Q: What does DFT-LDA give for Ti2CoNi2Si4 [P-3m1]?
A: The theoretical band gap is 0.00 eV.